Simulation summary

| Compound | System | Functional | Remark | Zn 2p3/2 BE shift from the substrate signal [eV] |
|---|---|---|---|---|
| hydroxylated wurtzite ZnO(0001), with 5.6 bridging OH per nm² | Zn atom (in C2H5Zn; bonded to C, and to 2 O of the surface) of the adsorbed product of the step O-H* + ZnEt2 → O-ZnEt* + C2H6, coverage 0.92 per nm² | HSE06 ΔSCF on r2SCAN+rVV10 geometries | its lab check passed, but had no case like this; the slab has an unscreened polarization field; the slab's own field lowers the top's lines by roughly 0.2 eV against the substrate's; the product may have lower forms | 0.81 |
| bare amorphous InGaZnO4 substrate | surface Zn atom (bonded to 3 O, and to O of the adsorbate; 1.6 Å below the adsorbate-free surface's top heavy atom) beside intact adsorbed hexafluoroacetylacetone (enol), surface concentration Γ = 0.86 nm⁻² | PBEsol ΔSCF on r2SCAN+rVV10 geometries | its lab check passed, but had no case like this; one small patch, and a learned potential made the glass; at best metastable, as a reacted form is lower; a bond of the surface opens | 0.17 |